PdSbAs (P213, #198) was studied in r2SCAN+rVV10, where its enthalpy of formation equals -0.35 eV/atom.
Be2GeSiP4 (I-4, #82) was studied in r2SCAN, where its enthalpy of formation equals -0.40 eV/atom.
Within r2SCAN+U, LiCo2P5O15 (Pc, #7) is found to have an enthalpy of formation of -2.28 eV/atom.
B20 RhSi was studied in r2SCAN, where its enthalpy of formation equals -0.80 eV/atom. Experimentally, it has a formation enthalpy of -122.17 kJ/mol.